{"compound": "free-standing (001) slab of monoclinic (P21/c) ZrO2 with 5 cation layers", "system": "adsorbate-free", "method": "HSE06 on r2SCAN+rVV10 geometries", "remark": "this method missed its lab check; the k-mesh can miss a band edge", "ionisation potential from the bulk valence band maximum averaged over the two faces [eV]": 8.33}
{"compound": "polar o-phase (Pca21) Hf0.5Zr0.5O2 (111) film with 5 layers of metal ions and vacuum on both sides", "system": "polar c axis, layer-by-layer Hf/Zr ordering, no adsorbates", "method": "one-shot HSE06 on r2SCAN+rVV10 orbitals and geometries", "remark": "not checked against measurements; the k-mesh can miss a band edge", "ionization potential (IP) on the positive-polarization side [eV]": 6.05, "IP (P⁻ surface) [eV]": 7.95, "electron affinity (positive polarization face) [eV]": 2.03, "electron affinity χ of the negatively poled surface [eV]": 3.93, "computed VBM–CBM gap (counting any surface states) [eV]": 4.02}
{"compound": "t-HfO2 (101) slab in vacuum (P42/nmc, 6 cation layers)", "system": "indexed on a 3.6 × 3.6 × 5.2 Å cell, bare, doped with 1 N for O and 1 F for O per 45 Å² cell, dopants in the outermost cation layer", "method": "one-shot HSE06 on r2SCAN+rVV10 orbitals and geometries", "remark": "not checked against measurements; the doped film is only metastable; the k-mesh can miss a band edge", "ionization energy of the surface near the dopants [eV]": 7.50, "ionisation energy of the far face [eV]": 7.80, "electron affinity χ on the dopant side [eV]": 1.69, "electron affinity χ on the far side of the film [eV]": 2.00, "computed VBM–CBM gap (counting any surface states) [eV]": 5.80}